Computed values

La₁₀Ge₃Bi₃ (P6̄2m, hexagonal) by r2SCAN -> plasma energy 1.79 eV, vF,rms 2.52 ×10⁵ m/s, ρ0 × λ 44.4 ×10⁻¹⁶ Ω m², minimum plasma frequency 1.56 eV, largest principal plasma frequency 2.18 eV, ρλ product along the best axis 32.3 ×10⁻¹⁶ Ω m²
CrFeSi2 (P21) by r2SCAN -> plasma energy 0.74 eV, vF,rms 1.10 ×10⁵ m/s, ρ0 × λ 114 ×10⁻¹⁶ Ω m², minimum plasma frequency 0.37 eV, largest principal plasma frequency 1.01 eV, ρλ product along the best axis 73.2 ×10⁻¹⁶ Ω m²